When hexagonal Sr₃BiN [No. 194] (temperature: 600, bands: hse06, carriers: holes, doping: 19) is calculated with phonons at Γ and the response to a field (r2SCAN+rVV10), the zero-frequency dielectric constant ε(0) given to AMSET is 23.2 and the effective polar-optical-phonon (POP) energy is 25 meV.
We ran phonons at Γ and the response to a field (r2SCAN) on tetragonal Cd₂SnGeP₄ [No. 82] and found that its zero-frequency dielectric constant ε(0) given to AMSET is 13.4 and its effective polar-optical-phonon (POP) energy is 37 meV.
We ran phonons at Γ and the response to a field (r2SCAN) on orthorhombic Cu₃Au₃Nb₂Se₈ [No. 16] and found that its zero-frequency dielectric constant ε(0) given to AMSET is 7.8 and its effective polar-optical-phonon (POP) energy is 16 meV.
When tetragonal Ga₅Sb₄P [No. 82] (temperature: 900, bands: hse06, carriers: holes, doping: 19) is calculated with phonons at Γ and the response to a field (r2SCAN), the zero-frequency dielectric constant ε(0) given to AMSET is 15.7 and the effective polar-optical-phonon (POP) energy is 32 meV.
We ran phonons at Γ and the response to a field (r2SCAN) on tetragonal Zn₂Sb₃As [No. 76] (temperature: 900, bands: hse06, carriers: electrons, doping: 19) and found that its zero-frequency dielectric constant ε(0) given to AMSET is 13.9 and its effective polar-optical-phonon (POP) energy is 20 meV.
When tetragonal Cu₂ZnTiTe₄ [No. 111] (temperature: 600, bands: hse06, carriers: holes, doping: 19) is calculated with phonons at Γ and the response to a field (r2SCAN), the zero-frequency dielectric constant ε(0) given to AMSET is 9.2 and the effective polar-optical-phonon (POP) energy is 19 meV.
When 2H-WTe2 [P63/mmc] (temperature: 600, bands: hse06, carriers: electrons, doping: 19) is calculated with phonons at Γ and the response to a field (r2SCAN+D4), the zero-frequency dielectric constant ε(0) given to AMSET is 15.0 and the effective polar-optical-phonon (POP) energy is 27 meV.
When monoclinic AgInAl₄Te₈ [No. 5] is calculated with phonons at Γ and the response to a field (r2SCAN+rVV10), the zero-frequency dielectric constant ε(0) given to AMSET is 10.2 and the effective polar-optical-phonon (POP) energy is 24 meV.
When monoclinic Na₂ZnSn₄Ge [No. 9] (temperature: 600, bands: hse06, carriers: holes, doping: 19) is calculated with phonons at Γ and the response to a field (r2SCAN), the zero-frequency dielectric constant ε(0) given to AMSET is 25.9 and the effective polar-optical-phonon (POP) energy is 12 meV.
We ran phonons at Γ and the response to a field (r2SCAN) on stannite Cu2HgSiTe4 [I-42m] (temperature: 600, bands: hse06, carriers: holes, doping: 19) and found that its zero-frequency dielectric constant ε(0) given to AMSET is 17.4 and its effective polar-optical-phonon (POP) energy is 12 meV.
We ran phonons at Γ and the response to a field (r2SCAN) on PtI2 [Pnnm] (temperature: 600, bands: hse06, carriers: electrons, doping: 19) and found that its zero-frequency dielectric constant ε(0) given to AMSET is 6.3 and its effective polar-optical-phonon (POP) energy is 5 meV.
We ran phonons at Γ and the response to a field (r2SCAN+rVV10) on monoclinic Cu₆HfTaTe₇I [No. 8] and found that its zero-frequency dielectric constant ε(0) given to AMSET is 8.6 and its effective polar-optical-phonon (POP) energy is 16 meV.